- ZrCo6Al5 (Cmmm): r²SCAN energy of formation -0.47 eV per atom